Computed values

Calculations on monolayer WSe2 on a polar monolayer of α-In2Se3-type In2S3 (2×2 on √3×√3 cells, rotated by 30°, the polar layer strained to fit, as the polar layer's dipole switches from away from WSe2 to toward it) with rev-vdW-DF2 (remark: not checked against measurements; rough, as the gap is nearly or fully closed; sensitive to the choice of valence shells) yield a change in energy of 1.33 meV/Å².

With r2SCAN, we obtain for substitutional Cu on W sites at the WSi2(110)/TaN(0001) interface (tetragonal WSi2, Ta-terminated WC-type TaN) (areal solute density 1/0.71 nm⁻², commensurate 4:9 surface cells, θ = 0.2°, ε(TaN) = 3.1%, 2.3%) (remark: not checked against measurements; an idealized interface, with no sites tried inside the TaN; the host has moments that may be an artifact; the conductor would break within itself first) a free-surface segregation energy from a substitutional site in bulk WSi2 (negative if bound) (solute on the TaN fracture surface) of -2.07 eV.

With PBEsol, we obtain for one Hf atom replacing Mo in the Mo(110)/a-Al2O3/Mo(110) structure with 6.2 added O per nm² (outermost electrode layer at interface 1, site coordinated by 6 Mo + 3 O, 8.9×10¹³ cm⁻²) (remark: one site in one model; only its sign was checked against measurements) a shift of the electron barrier (positive if the effective work function rises) of -0.03 eV.

With binary-encounter-Bethe (BEB) theory on G0W0 levels//ωB97X-D3(BJ), we obtain for gaseous CuCl(N2) (name: chloro(dinitrogen)copper) (remark: not checked against measurements) an electron-impact ionization rate coefficient (Maxwellian electrons, kT = 2 eV) of 2.4e-16 m³/s, an electron-impact ionization rate coefficient (Maxwellian electrons, kT = 3 eV) of 1.9e-15 m³/s, an electron-impact ionization rate coefficient (Maxwellian electrons, kT = 5 eV) of 1.1e-14 m³/s and an electron-impact ionization rate coefficient (Maxwellian electrons, kT = 10 eV) of 5.9e-14 m³/s.

With r²SCAN+rVV10, we obtain for the reaction B-N + HBr → B-Br + H-N of one molecule with one B-N bond in amorphous SiBCN with 8% H (modelled as Si28B24N54C8H10) (at one 1.47 Å bond picked for a low product, with the attacked B bonded to 3 N, and the leaving N to 3 B at angles of 96° and 118° to the bond) (remark: barely checked against measurements; the glass is a bond-switching model; this glass's gap and easiest reactions may be those of defects; probably about 0.2 eV too low, to judge by coupled cluster on molecules; the attacked bond doesn't fully break) a transition-state energy (relative to the free gas and the empty glass) of 1.27 eV and an activation barrier (from the molecule's lowest state beside the bond) of 1.65 eV.

Calculations on a nearest-neighbor Ti_Hf–H_i pair in o-HfO2 [Pca21] (charge +1, C1 symmetry, local vibrational mode: the 3rd highest of 3, a bend or wag of H across its bond to O) with r2SCAN yield a share of the mode's kinetic energy (on the defect's H) of 0.88, a share of the mode's kinetic energy (on an O 0.98 Å from the defect's H) of 0.04 and a share of the mode's kinetic energy (on a Ti 2.29 Å from the defect's H) of 0.02.

With r²SCAN+rVV10, we obtain for one Ni adatom on strained Ta(110) (ε_xx = ε_yy = +1.5%) (remark: this method missed its lab check on metal adatoms) an adsorption energy from the free atom (negative if bound) of -4.954 eV.

Calculations on Zr impurity replacing Hf at the 180° DW on (010) in the polar o-phase (Pca2_1) of Hf0.5Zr0.5O2 (tetragonal pattern kept, polar layers in register, cation planes ordered alternately along c, -1% biaxial strain transverse to the polar axis, charge 0, defect at (0, 0, 0) (non-polar parent cell), 1 defect per 53 Å² of wall, path with O staying inside its cation tetrahedron) with r²SCAN on r²SCAN+rVV10 geometries (remark: not checked against measurements) yield a barrier for the wall to step through the defect (easier direction) of 0.076 eV, a barrier for the wall to step through the defect (harder direction) of 0.109 eV, a highest overall climb for the wall to pass the defect (easier direction) of 0.143 eV, a highest overall climb for the wall to pass the defect (harder direction) of 0.148 eV and a barrier for the same area of wall without the defect of 0.116 eV.

With r2SCAN, we obtain for interstitial W in zinc-blende GaAs [F-43m] (net spin 2 μB at charge +2 and 1 μB at charge +1) (remark: such values missed their lab check) an emission width at 0 K (electron capture at charge +2) of 0.11 eV.

Calculations on a nearest-neighbor F_O–Ga_Al pair in alpha-Al2O3 [R-3c] (q = 0, S = 1/2, approximately C1 symmetry) with PBEsol on HSE06 geometries (remark: this charge is never the stable one) yield a net spin on all the Al atoms of 0.04 electrons, a net spin on all the F atoms of 0.11 electrons, a net spin on all the Ga atoms of 0.43 electrons and a net spin on all the O atoms of 0.42 electrons.

Calculations on an antipolar o-ZrO2 (100) film (Pbca, freestanding, 6 cation layers thick) (10.1 × 5.3 × 5.1 Å cell setting, +1.5% equibiaxial strain, adsorbate-free) with PBEsol on r²SCAN+rVV10 geometries (remark: not checked against measurements; it may have no barrier to the lower form; only metastable) yield a surface energy (mean of both faces, relative to the equally strained crystal) of 1.63 J/m², an energy relative to the bulk monoclinic (P21/c) phase without strain of 533.2 meV per cation and a magnitude of the difference between its faces' vacuum levels of 0.00 eV.

Calculations on a nearest-neighbor W_Hf–V_O pair in ordered Hf0.5Zr0.5O2 [Pc] (polar orthorhombic phase, Hf and Zr in alternate (001) planes, charge -1, spin 1/2, on the O site with 1 Hf and 2 Zr at a mean 2.11 Å, about C1 symmetry, nucleus: Zr with 6 O at 2.02 to 2.27 Å, 3.1 Å from the atom with the most spin) with PBEsol on HSE06 geometries (remark: not checked against measurements; this charge is never the stable one; the ground state is unsure; the sign means little, as η is near 1) yield a quadrupole coupling eQVzz/h of ⁹¹Zr of -23.9 MHz.

Calculations on a surface C atom (bonded to H and 3 Si; level with the adsorbate-free surface's top heavy atom) beside reacted EtOH (split into C2H5O (on Si) and H (on C)) on clean 4H-SiC (11-20) (at a coverage of 0.93/nm²) with r²SCAN ΔSCF on r²SCAN+rVV10 geometries (remark: other products may be lower) yield a core-level C 1s binding energy (from the vacuum level of the adsorbate-free surface, calibrated to one measured line) of 288.81 eV, a core-level C 1s binding-energy shift (relative to the substrate's own line) of 1.00 eV, an initial-state part of the C 1s shift (relative to the substrate's own line) of 0.75 eV and a final-state (screening) part of the C 1s shift (relative to the substrate's own line) of 0.25 eV.

With binary-encounter-Bethe (BEB) theory on G0W0 levels//ωB97X-D3(BJ), we obtain for gaseous MoF5 (name: molybdenum pentafluoride) (remark: not checked against measurements) a peak total electron-impact ionization cross section of 9.94 Å² and an electron energy at the peak of the ionization cross section of 116 eV.

With r2SCAN, we obtain for an O atom (bonded to 1 In and 2 Ga; 2.99 Å from the defect) at an O vacancy holding one H (charge +1; as H on metal; the missing O was bonded to 1 In and 2 Ga; nearest metals Ga at 1.6 Å, In at 2.5 Å, Ga at 2.8 Å, Ga at 2.8 Å and In at 3.2 Å) in a-In–Ga–Zn–O with cation ratio In:Ga:Zn = 2:3:1 (remark: such values missed their lab check; a learned potential made the glass; includes a lasting rearrangement of the glass) a quadrupole coupling C_Q of ¹⁷O of 4.73 MHz and a field-gradient asymmetry η of 0.32.

Calculations on a Ga atom (bonded to 4 O at 1.79 to 1.89 Å) (the lower in coupling of 2 such) in amorphous Ga-Zn-O with Ga:Zn = 5:1 (pristine, quenched model 3) with r²SCAN with semicore states (remark: such values missed their lab check; a learned potential made the glass) yield a quadrupole coupling C_Q of ⁷¹Ga of -27.6 MHz.

With HSE06 on r²SCAN geometries, we obtain for an O atom (bonded to 3 Ga; 2.65 Å from the defect) at an O vacancy with one H 3.0 Å away (charge +1; as H on metal; the missing O was bonded to 2 In and 2 Ga; the metals nearest to the vacant site are In at 2.2 Å, Ga at 2.4 Å, Ga at 2.4 Å, In at 2.8 Å and Ga at 3.4 Å) in amorphous In-Ga-O with In:Ga = 1:1 (remark: such values missed their lab check; a learned potential made the glass) a quadrupole coupling C_Q of ¹⁷O of 4.53 MHz.

With r2SCAN, we obtain for Sn_i in amorphous Si4O5N2 (total cell charge +2, mean over cells of the lowest-energy site) (remark: this method missed its lab check; a learned potential made the glass) a distance from Sn to its nearest atom of 2.13 Å.

With r²SCAN+rVV10 on rev-vdW-DF2 geometries, we obtain for an ordered monolayer of the carboxylic acid C5H10O2 (R-COOH → RCOO* + ½ H2, R = butyl) on bare Rh(111) (remark: not checked against measurements; a small difference, which magnifies errors) a reaction energy per added molecule (on going from 4.02 to 4.60 per nm², negative if favourable) of -1.5 eV and a reaction energy per added molecule (on going from 4.60 to 5.36 per nm², negative if favourable) of -1.0 eV.

With HSE06 on r²SCAN geometries, we obtain for a Zn atom (bonded to 5 O; 2.62 Å from the defect) at an O vacancy with one H 3.7 Å away (charge -1; as H on metal; the missing O was bonded to 1 In, 1 Ga and 1 Zn; the metals nearest to the vacant site are In at 2.2 Å, In at 2.6 Å, Ga at 3.3 Å, Zn at 3.6 Å and Ga at 3.8 Å) in a-In–Ga–Zn–O with cation ratio In:Ga:Zn = 2:1:1 (remark: such values missed their lab check; a learned potential made the glass; it may ionize in a larger cell; metals trap two of the electrons, and in HSE06 such forms are almost never as stable as charge +1; includes a lasting rearrangement of the glass) a quadrupole coupling C_Q of ⁶⁷Zn of 22.3 MHz.

Calculations on the reaction Ir(EtCp)(cod)* + O* → Ir(cyclo[CH2CH2CHCHCH2CHCHCH])(EtCp)* + OH* on Ir(100) (cod: 1,5-cyclooctadiene) with harmonic transition-state theory on rev-vdW-DF2 (remark: this method missed its lab check on barriers; an adsorbate's ring lies on the surface, and has nearly left its metal) yield a log10 of the backward rate constant in s⁻¹ (300 °C, per site at unit coverages) of -21.8.

Calculations on one impact of a neutral 15 eV Ar atom on unsupported monolayer graphene (incident along the normal, aimed at a point 0.1 Å from the highest C atom, on a line that passes 0.10 Å from C at the top and 1.36 Å from C at the top, slab at 0 K) with r²SCAN molecular dynamics (remark: one trajectory, not a mean) yield a greatest depth of the Ar (below the host's highest atom, negative above it) of -1.21 Å, a closest approach of the projectile to any C atom of 1.79 Å and a greatest recoil energy of any of the slab's C atoms of 2.51 eV.

Calculations on gaseous SiF2(NiPr2) (name: (diisopropylamido)difluorosilicon) with B2GP-PLYP-D3(BJ)//ωB97X-D3(BJ) (remark: not checked against measurements; the ion is at best metastable) yield an adiabatic ionization energy of 6.77 eV.

Calculations on the reaction of SiF4 with CH3SH to form SiF3SCH3 and HF in the gas phase with transition-state theory with Eckart tunneling on CCSD(T)//ωB97X-D3(BJ) (remark: the same calculation in ωB97M-V missed its lab check on rates) yield a log10 of the rate constant in cm³ molecule⁻¹ s⁻¹ (100 °C, high-pressure limit) of -37.8, a log10 of the rate constant in cm³ molecule⁻¹ s⁻¹ (200 °C, high-pressure limit) of -32.7, a log10 of the rate constant in cm³ molecule⁻¹ s⁻¹ (300 °C, high-pressure limit) of -29.4 and a log10 of the rate constant in cm³ molecule⁻¹ s⁻¹ (400 °C, high-pressure limit) of -27.0.

With harmonic transition-state theory on r²SCAN+rVV10//rev-vdW-DF2, we obtain for the reaction HCOOH* → COOH* + H* on Ru(0001) precovered with 1.3 chd per nm² (1.59 nm² cell, chd: 1,3-cyclohexadiene) (remark: the same calculation in rev-vdW-DF2 missed its lab check on clean surfaces' barriers; the search may have missed a lower arrangement of the layer; any barrier to entering the layer is left out) a log10 of the reaction probability per collision from the gas (300 °C, if the layer doesn't block it) of 0.0.

With PBEsol on rescaled r²SCAN geometries, we obtain for a free-standing 0.67 nm thick (100) film of NbP [I41md] (4 atomic layers, with 2.6 O atoms/nm² adsorbed in an ordered layer on the top face, 300 K, current along [001]) (remark: not checked against measurements; functionals differ widely on its moments) a ballistic conductance per width (Fermi level shifted by -0.2 eV) of 1.13 G₀/nm, a ballistic conductance per width (Fermi level shifted by -0.1 eV) of 1.63 G₀/nm, a ballistic conductance per width (Fermi level shifted by +0.1 eV) of 2.02 G₀/nm and a ballistic conductance per width (Fermi level shifted by +0.2 eV) of 1.59 G₀/nm.

Calculations on a nearest-neighbor Al_Zn–V_Zn pair in InGaZnO4 [P2/m] (cation-ordered cell, M = 1 μB at charge 0, M = 0 μB at charge -1) with DD-r²SCAN (remark: one charge is never the lowest (negative U); such values missed their lab check) yield an emission width at 0 K (electron capture at charge 0) of 0.51 eV.

With HISS, we obtain for an O dangling bond (backed by two Hf) with added H near the interface of amorphous HfO2 on monolayer WS2 (1.5 Å into the amorphous HfO2 from interface 2) (remark: one site in one model; a lower structure may be missing; not checked against measurements) a passivation reaction energy (negative if exothermic) exchanging atoms with H2 molecules (Fermi level at mid-gap of monolayer WS2) of -1.97 eV.

With PBE0-D3(BJ)//ωB97X-D3(BJ), we obtain for the gas-phase dissociative ionization e⁻ + SeMe(NiPr2) → Se(NiPr2) + CH3⁺ + 2 e⁻ (remark: not checked against measurements) a thermochemical threshold energy at 0 K of 12.06 eV.

Calculations on Mo((CH3)3CN)2Cl2(ads) → Mo((CH3)3CN)2Cl(ads) + Cl(ads) on the Mo(110) surface precovered with 11.4 H atoms per nm² (1.75 nm² surface supercell) with rev-vdW-DF2 (remark: the barrier may be too high, as the path starts above the reactants' lowest state) yield a Mo-Cl distance in the transition state (breaking bond) of 3.18 Å, a magnitude of the transition state's imaginary frequency (rigid slab) of 59 cm-1, a net Bader charge on the adsorbate in the transition state of -1.66 e and a zero-point correction to the forward barrier of -0.02 eV.

Calculations on atomic Cl adsorbed on Ni/Si-terminated NiSi(111) precovered with 1.9 (EtCp) per nm² (1.54 nm² surface supercell) with r²SCAN+rVV10//rev-vdW-DF2 (remark: the same calculation in rev-vdW-DF2 missed its lab check on clean surfaces; the clean surface's cell may differ in width) yield a change in adsorption energy from the clean surface (positive if weaker) of -0.10 eV.

Calculations on an In atom (bonded to 6 O at 2.08 to 2.32 Å) (the 2nd highest in coupling of 3 such) in amorphous In-Ga-Zn oxide (In:Ga:Zn = 3:1:1) (defect-free, quenched sample 5) with LAK on r²SCAN geometries (remark: such values missed their lab check, which had only other elements; a learned potential made the glass) yield a quadrupole coupling C_Q of ¹¹⁵In of -204 MHz.